Calculated properties

When Ga3Ba5 [I4/mcm] is calculated with r2SCAN meta-GGA, the cell volume per atom is 40.6 Å^3/atom.
We ran r2SCAN meta-GGA on Ta2Ca4O9 [Pbcn] and found that its cell volume per atom is 13.5 Å^3/atom.
We ran r2SCAN meta-GGA on Mn6RuIr [P4/m] and found that its cell volume per atom is 13.8 Å^3/atom.
When Th2PI2 [P-3m1] is calculated with r²SCAN+rVV10, the cell volume per atom is 33.0 Å^3/atom.
We ran r2SCAN meta-GGA on K2CaMg5Si8O22(OH)2 [C2] and found that its cell volume per atom is 11.2 Å^3/atom.
When GaAu8Ag2 [C2/m] is calculated with r2SCAN meta-GGA, the cell volume per atom is 17.4 Å^3/atom.
We ran r2SCAN meta-GGA on Zn2Pt5Mg [I4/mmm] and found that its cell volume per atom is 14.7 Å^3/atom.
When Ba3PdAs4 [Immm] is calculated with r²SCAN+rVV10, the cell volume per atom is 30.1 Å^3/atom.
When SnPb2Cl6 [P4_2/mnm] is calculated with r²SCAN+rVV10, the cell volume per atom is 32.4 Å^3/atom.
When Bi2ZnFr4 [C222_1] is calculated with r²SCAN+rVV10, the cell volume per atom is 50.8 Å^3/atom.
When Zr6ON [P-31c] is calculated with r2SCAN meta-GGA, the cell volume per atom is 18.1 Å^3/atom.
We ran r²SCAN+rVV10 on C12H15ClN4O7 [P-1] and found that its cell volume per atom is 9.2 Å^3/atom.
When Sc2Ir5GaB2 [P4/mbm] is calculated with r2SCAN meta-GGA, the cell volume per atom is 13.3 Å^3/atom.
We ran r²SCAN+rVV10 on AuKBrCl2 [C2/m] and found that its cell volume per atom is 28.7 Å^3/atom.
We ran r2SCAN meta-GGA on ScMnZnS4 [Imma] and found that its cell volume per atom is 19.5 Å^3/atom.
When C10H23N2O2PS2 [P-1] is calculated with r²SCAN+rVV10, the cell volume per atom is 9.9 Å^3/atom.